Simulation summary

Q: What does HSE06 give for the C–F complex (C_O–F_O) in monoclinic zirconia (charge 0, spin 1/2, on the O site with 4 Zr at a mean 2.21 Å and the O site with 3 Zr at a mean 2.09 Å, about C1 symmetry, nucleus: Zr with 6 O at 2.08 to 2.26 Å and 1 C at 2.27 Å, 2.27 Å from the atom with the most spin) (remark: this charge is never the stable one)?
A: The f-projected spin magnetization within the atom's PAW sphere is 0.001 electrons.

Q: What does HSE06 give for a Sr substitutional on Hf in monoclinic hafnium oxide in P21/c (charge -1, spin 1/2, about C1 symmetry, nucleus: Sr with 7 O at 2.28 to 2.48 Å, part of the defect, 2.38 Å from the atom with the most spin) (remark: this charge is never the stable one)?
A: The f-projected spin magnetization within the atom's PAW sphere is 0.002 electrons.